Simulation summary

Calculations on the K₂AgHF₂I₂(100) surface (C222₁) with r2SCAN+rVV10 yield a surface energy γ of 0.23 J m⁻². Calculations on the (4-3-11) surface of Ge3Ir2S3 (R-3) with r2SCAN meta-GGA yield a surface energy γ of 1.10 J m⁻². Calculations on the GeSe(0001) surface (R3̄m) with r2SCAN+D4 yield a surface energy γ of 0.12 J m⁻². Calculations on the YCsTe₄(110) surface (I4/mcm) with r2SCAN+rVV10 yield a surface energy γ of 0.44 J m⁻². Calculations on the PtLu₂Si₃(213̄1) surface (P6/mmm) with r2SCAN meta-GGA yield a surface energy γ of 1.51 J m⁻². Calculations on the Ag₁₄Pd₃Eu₂(101̄4) surface (R3̄m) with r2SCAN meta-GGA yield a surface energy γ of 1.04 J m⁻². With r2SCAN meta-GGA, we obtain for the Th₂CsAs₂P(0001) surface (P3̄m1) (a different cut) (remark: may be polar) a surface energy γ of 0.81 J m⁻². Calculations on the Zn₂Ge₃O₈(001) surface (C2/c) with r2SCAN meta-GGA yield a surface energy γ of 1.10 J m⁻². With r2SCAN meta-GGA, we obtain for the SmBS₃(100) surface (Pna2₁) (a different cut) a surface energy γ of 0.97 J m⁻². Calculations on the MoFeN₂(101̄1) surface (P6₃/mmc) with r2SCAN meta-GGA yield a surface energy γ of 2.37 J m⁻². Calculations on the BiBO₃(211) surface (P2₁2₁2₁) with r2SCAN meta-GGA yield a surface energy γ of 0.58 J m⁻². Calculations on the Cu₂Y₂O₃HSeS(0001) surface (R3̄m) with r2SCAN+D4 yield a surface energy γ of 0.23 J m⁻². Calculations on the SrRb₂F₄(101) surface (Pbam) with r2SCAN+rVV10 yield a surface energy γ of 0.47 J m⁻². With r2SCAN+rVV10, we obtain for the (110) surface of InGa3Sb4 (P-43m) a surface energy γ of 0.63 J m⁻². With r2SCAN meta-GGA, we obtain for the PtWSi₄(100) surface (Cmce) a surface energy γ of 1.44 J m⁻². Calculations on the (10-10) surface of α-MnAs (P63/mmc) with r2SCAN meta-GGA yield a surface energy γ of 0.88 J m⁻².